ordered Sn0.5Si0.5O2 (#4)
functional: GGA-PBE
a-axis lattice constant: 5.290 Å
cell parameter along the b axis: 4.914 Å
lattice parameter c: 7.734 Å

HfTiSi2 (Pmn21), neutral Hf vacancy, 32-atom cell
functional: GGA-PBEsol
D(E) averaged from about 0.4 eV below to about 0.4 eV above EF: 0.440 states/eV per atom

ZrMoIr2Si2 (#26)
functional: GGA-PBEsol
Debye temperature (elastic): 426.0 K

ordered Ba0.5Sr0.5Nb3O6 (#160)
functional: r²SCAN
D(E) averaged from about 0.4 eV below to about 0.4 eV above EF: 0.371 states/eV per atom
alloy formation enthalpy from the R3m parent compounds SrNb3O6 and BaNb3O6: -6.913 meV per atom

B2 PdCu (#221), (110) slab, 18.8 Å thick film
functional: r²SCAN
remark: doubtful
D(E) averaged from about 0.2 eV below to about 0.2 eV above EF: 0.592 states/eV per atom

ordered Sn0.25Si0.25Ge0.5 (#115), neutral O in an interstitial position, 32-atom supercell
functional: GGA-PBE
largest host-atom relaxation distance: 0.580 Å

ordered Sn0.5Ge0.5Se0.5Te0.5 (#160)
functional: GGA-PBEsol
remark: doubtful: the gap is so narrow that the bands may be inverted
electron effective mass: 0.10 m0

ZnSiN2 (#160), neutral Si on the N site (next to 3 Si and 1 Zn), 28-atom supercell, referenced to the pure elements
functional: GGA-PBEsol
formation energy E_f: 4.36 eV